Simulation summary

* Hg3Cd5S7Se (space group P3m1): PET-MAD-S 1.6 (machine-learned potential) shear modulus (Hill average) 13.87 GPa, Young's modulus (Hill average) 38.48 GPa, elastic constant C11 77.37 GPa, elastic constant C12 51.02 GPa, elastic constant C13 42.04 GPa, elastic constant C33 85.77 GPa
* Zn2Si2P3Sb (space group C2): SevenNet-0 (machine-learned potential) shear modulus (Hill average) 20.29 GPa, Young's modulus (Hill average) 55.37 GPa, Poisson's ratio (Hill average) 0.365, longitudinal speed of sound in a polycrystal 4.923 km/s, transverse speed of sound in a polycrystal 2.272 km/s, elastic Debye temperature 275.3 K
* Ga6AlN2As5 (space group Cm): PET-OMat-S (machine-learned potential) shear modulus (Hill average) 43.81 GPa, Young's modulus (Hill average) 110.1 GPa, Poisson's ratio (Hill average) 0.256, longitudinal speed of sound in a polycrystal 5.106 km/s, transverse speed of sound in a polycrystal 2.923 km/s, elastic Debye temperature 358.5 K
* MgY (space group Pm-3m), on the lattice of MgLa: MACE-MPA-0 (machine-learned potential) shear modulus (Hill average) 22.06 GPa, Young's modulus (Hill average) 52.47 GPa, elastic constant C11 45.13 GPa, elastic constant C12 19.62 GPa, elastic constant C44 31.84 GPa, Poisson's ratio (Hill average) 0.189; vs expt.: unstrained MgY (Pm-3m): shear modulus 26.8 GPa (Voigt average from measured stiffnesses), C11 53.3 GPa, C12 36.4 GPa, C44 39 GPa
* RbMg3CdP3 (space group Pmm2): DFT (LDA) shear modulus (Hill average) 20.81 GPa, Young's modulus (Hill average) 52.86 GPa, Poisson's ratio (Hill average) 0.270, longitudinal speed of sound in a polycrystal 4.477 km/s, transverse speed of sound in a polycrystal 2.511 km/s
* MgPb3Se2Te2 (space group Cmmm): MACE-MPA-0 (machine-learned potential) shear modulus (Hill average) 21.33 GPa, Young's modulus (Hill average) 54.95 GPa, Poisson's ratio (Hill average) 0.288, longitudinal speed of sound in a polycrystal 3.165 km/s, transverse speed of sound in a polycrystal 1.727 km/s, elastic Debye temperature 183.1 K
* TiTaCo5Pt (space group Pmm2): EAM (force field) shear modulus (Hill average) 65.84 GPa, Young's modulus (Hill average) 177.6 GPa, Poisson's ratio (Hill average) 0.349, longitudinal speed of sound in a polycrystal 4.961 km/s, transverse speed of sound in a polycrystal 2.390 km/s, elastic Debye temperature 340.7 K
* ZrSeS4 (space group P2/m): PET-OMAD-S+D3(BJ) (machine-learned potential) shear modulus (Hill average) 27.72 GPa, Young's modulus (Hill average) 69.34 GPa, Poisson's ratio (Hill average) 0.251
* VPtGe (space group P21/m): SevenNet-l3i5 (machine-learned potential) (remark: doubtful: it relaxed to a cell whose proportions differ from the given one's by over 8%) shear modulus (Hill average) 34.59 GPa, Young's modulus (Hill average) 97.20 GPa, Poisson's ratio (Hill average) 0.405, longitudinal speed of sound in a polycrystal 4.223 km/s, transverse speed of sound in a polycrystal 1.686 km/s, elastic Debye temperature 233.2 K
* LaGa6Al (space group P4/mmm): PET-OMat-S (machine-learned potential) shear modulus (Hill average) 13.96 GPa, Young's modulus (Hill average) 38.86 GPa, elastic constant C11 70.10 GPa, elastic constant C12 68.13 GPa, elastic constant C13 37.51 GPa, elastic constant C33 110.2 GPa
* CaCdOS (space group P63mc), on the lattice of CaZnOS: MACE-MPA-0 (machine-learned potential) shear modulus (Hill average) 22.66 GPa, Young's modulus (Hill average) 63.56 GPa, elastic constant C11 154.9 GPa, elastic constant C12 93.65 GPa, elastic constant C13 91.25 GPa, elastic constant C33 124.5 GPa
* NaLi2AcBi2 (space group P-3m1): PET-OMat-S (machine-learned potential) shear modulus (Hill average) 25.34 GPa, Young's modulus (Hill average) 60.13 GPa, elastic constant C11 70.27 GPa, elastic constant C12 14.43 GPa, elastic constant C13 15.31 GPa, elastic constant C33 58.02 GPa
* Zn5HgS4Se2 (space group P3m1): Stillinger-Weber (force field) shear modulus (Hill average) 29.56 GPa, Young's modulus (Hill average) 79.09 GPa, elastic constant C11 119.8 GPa, elastic constant C12 60.53 GPa, elastic constant C13 59.57 GPa, elastic constant C33 133.9 GPa
* AlYZn2 (space group Fm-3m): DFT-r2SCAN (remark: doubtful: differences from other cells or methods may come from unequal k-meshes, smearings or other settings) shear modulus (Hill average) 22.07 GPa, Young's modulus (Hill average) 60.65 GPa, elastic constant C11 113.0 GPa, elastic constant C12 63.77 GPa, elastic constant C44 20.52 GPa
* Ta3Nb5 (space group R32): MACE-MPA-0 (machine-learned potential) shear modulus (Hill average) 42.68 GPa, Young's modulus (Hill average) 118.8 GPa, elastic constant C11 236.0 GPa, elastic constant C12 152.1 GPa, elastic constant C13 159.7 GPa, elastic constant C33 237.2 GPa
* NiCu6Al7 (space group P2/m): DFT-r2SCAN shear modulus (Hill average) 44.60 GPa, Young's modulus (Hill average) 121.1 GPa, Poisson's ratio (Hill average) 0.357, longitudinal speed of sound in a polycrystal 5.847 km/s, transverse speed of sound in a polycrystal 2.757 km/s, elastic Debye temperature 395.8 K
* scheelite-type barium tungstate, started as I41/a: DFT-r2SCAN shear modulus (Hill average) 26.13 GPa, Young's modulus (Hill average) 68.95 GPa, elastic constant C11 99.30 GPa, elastic constant C12 58.30 GPa, elastic constant C13 44.25 GPa
* C7H3F2As (space group P21/m): rVV10 shear modulus (Hill average) 3.28 GPa, Young's modulus (Hill average) 8.85 GPa, Poisson's ratio (Hill average) 0.350
* Ca2CdAsBi (space group Cmc21): MACE-MPA-0 (machine-learned potential) shear modulus (Hill average) 20.37 GPa, Young's modulus (Hill average) 52.06 GPa, Poisson's ratio (Hill average) 0.278, longitudinal speed of sound in a polycrystal 3.447 km/s, transverse speed of sound in a polycrystal 1.913 km/s, elastic Debye temperature 207.8 K
* BaLa2CdS5 (space group I4/mcm): PET-OMat-S (machine-learned potential) shear modulus (Hill average) 17.65 GPa, Young's modulus (Hill average) 47.56 GPa, elastic constant C11 80.31 GPa, elastic constant C12 38.67 GPa, elastic constant C13 34.00 GPa, elastic constant C33 94.80 GPa
* Ag2Al2S3Te (space group C2): DFT-PBEsol shear modulus (Hill average) 18.85 GPa, Young's modulus (Hill average) 51.53 GPa, Poisson's ratio (Hill average) 0.367, longitudinal speed of sound in a polycrystal 4.456 km/s, transverse speed of sound in a polycrystal 2.043 km/s
* C8H6O2 (space group P21/c): r2SCAN+D3(BJ) (remark: doubtful: the cell may not be fully relaxed) shear modulus (Hill average) 5.00 GPa, Young's modulus (Hill average) 12.61 GPa
* Mn4Hg2S5Se (space group P3m1): PET-OMat-S (machine-learned potential) shear modulus (Hill average) 16.00 GPa, Young's modulus (Hill average) 43.74 GPa, elastic constant C11 74.92 GPa, elastic constant C12 44.18 GPa, elastic constant C13 41.91 GPa, elastic constant C33 86.13 GPa
* lead telluride (PbTe) (space group Cmcm): DFT-PBEsol shear modulus (Hill average) 19.90 GPa, Young's modulus (Hill average) 51.65 GPa, elastic constant C11 54.08 GPa, elastic constant C12 30.56 GPa, elastic constant C13 36.91 GPa, elastic constant C33 73.85 GPa; vs expt.: PbTe (Fm-3m): Young's modulus 56.9 GPa; PbTe (cubic, Fm-3m): shear modulus 22 GPa (polycrystal, 293 K)